Calculated properties

Rb2MnFeC6N6 (Fm-3m)
functional: HSE06 hybrid DFT
largest local spin magnetic moment μ_spin: 4.558 μB